Calculated properties

rev-vdW-DF2 predicts that TiPbCSn [P3m1] has a heat of formation of 0.80 eV per atom.